Formula & Symmetry & Case & Method & Remark & Surface energy γ [J m-2] \\
\hline
Sr2GaSbP & P21/m & (100) surface, 13.9 Å film & PBEsol & - & 0.3 \\
Sb1 Si1 Ti1 & P4/nmm, No. 129 & (100)-oriented surface, film thickness 10.8 Å & r2SCAN & - & 1.4 \\
Y4SiGeS2 & I-4m2 & (100) surface, 11.3 Å film & optB88-vdW & doubtful: it includes the strain energy of another functional's geometry & 0.9 \\
TaRh2Ni & I4/mmm & (100) surface, 3.9 Å film & AM05 & - & 2.9 \\
Ba2MgS2I2 & I4/mmm & (100) surface, 12.4 Å film & r2SCAN+rVV10+SOC & doubtful: it includes the strain energy of another functional's geometry & 0.6 \\
Mn4 Nb5 W1 & P4/mmm, No. 123 & (101)-oriented surface, film thickness 12.0 Å & r2SCAN & - & 2.4 \\
Ga2 Pt2 Zn1 & P4/mbm, No. 127 & (100)-oriented surface, film thickness 6.9 Å & HSE06 & doubtful: it includes the strain energy of another functional's geometry & 1.5 \\
Fe2 Ru1 Zr3 & P4/mmm, No. 123 & (101)-oriented surface, film thickness 6.0 Å & PBEsol & - & 2.7 \\
RuZn3 & I4/mmm & (100) surface, 5.6 Å film & HSE06 & doubtful: it includes the strain energy of another functional's geometry & 1.7 \\
Br1 I1 Pb1 & Pnma, No. 62 & (100)-oriented surface, film thickness 8.7 Å & r2SCAN & - & 0.1 \\
S1 Zr3 & Cmcm, No. 63 & (010)-oriented surface, film thickness 5.0 Å & r2SCAN & - & 1.8 \\
Mo3 Nb2 Ta1 & Amm2, No. 38 & (010)-oriented surface, film thickness 8.0 Å & HSE06 & doubtful: it includes the strain energy of another functional's geometry & 3.3 \\
TiPtO4 & I41md & (100) surface, 9.7 Å film & MACE-MPA-0+D3(BJ) (machine-learned potential) & - & 1.3 \\
Ca1 La2 O6 Zr1 & R-3, No. 148 & (10-10)-oriented surface, film thickness 3.4 Å & HISS+SOC & doubtful: it includes the strain energy of another functional's geometry & 0.9 \\
Sr1 Zn2 & P6/mmm, No. 191 & (11-20)-oriented surface, film thickness 11.1 Å & PBEsol & - & 0.8 \\
Cu1 Rh4 & I4/m, No. 87 & (110)-oriented surface, film thickness 12.6 Å & rev-vdW-DF2 & doubtful: it includes the strain energy of another functional's geometry & 2.8 \\
Ba1 Cd1 O1 S1 & P6_3mc, No. 186 & (11-20)-oriented surface, film thickness 4.2 Å & r2SCAN+D3(BJ) & doubtful: it includes the strain energy of another functional's geometry & 0.6 \\
Al2 Au1 Ca1 Pt1 & P4/nmm, No. 129 & (100)-oriented surface, film thickness 8.6 Å & r2SCAN & - & 1.1 \\
Au2 Ga1 Te3 & Cc, No. 9 & (010)-oriented surface, film thickness 13.1 Å & PBEsol & - & 0.3 \\
Au3 Pd7 & C2/m, No. 12 & (110)-oriented surface, film thickness 7.6 Å & r2SCAN & - & 1.7 \\
Al5 Ni2 Rh1 Ru2 & P4mm, No. 99 & (110)-oriented surface, film thickness 8.4 Å & r2SCAN & - & 2.1 \\
Mg1 Rh2 Si1 & Fm-3m, No. 225 & (110)-oriented surface, film thickness 6.3 Å & HSE06 & doubtful: it includes the strain energy of another functional's geometry & 1.6 \\
Ni2 Sb1 Sn1 & Pbcm, No. 57 & (100)-oriented surface, film thickness 7.9 Å & LDA & doubtful: it includes the strain energy of another functional's geometry & 1.5 \\
Ge3 Ni1 Sr1 & I4mm, No. 107 & (100)-oriented surface, film thickness 4.3 Å & rev-vdW-DF2 & doubtful: it includes the strain energy of another functional's geometry & 0.9 \\
Ca2 Mg1 S3 & Immm, No. 71 & (001)-oriented surface, film thickness 11.6 Å & HSE06 & - & 0.9 \\
C54 RuAl2 & - & (010)-oriented surface, film thickness 8.0 Å & PBEsol & - & 2.6 \\
Ti3MoAl2 & P-3m1 & (11-20) surface, 8.9 Å film & EAM (force field) & - & 1.2 \\
Au1 P1 Sr1 & Immm, No. 71 & (100)-oriented surface, film thickness 6.4 Å & PET-OMat-S (machine-learned potential) & - & 0.7 \\
Ge1 Ni3 & I4/mmm, No. 139 & (100)-oriented surface, film thickness 7.2 Å & LDA & doubtful: it includes the strain energy of another functional's geometry & 2.4 \\
Al2 N2 Ti3 V1 & P3m1, No. 156 & (11-20)-oriented surface, film thickness 5.9 Å & HSE06 & doubtful: it includes the strain energy of another functional's geometry & 2.3 \\
Pb2SnS2Se & P-3m1 & (11-20) surface, 8.4 Å film & HSE06 & - & 0.1 \\
Hf3Ti3Ge2Si & P-62m & (10-10) surface, 6.0 Å film & r2SCAN & - & 2.4 \\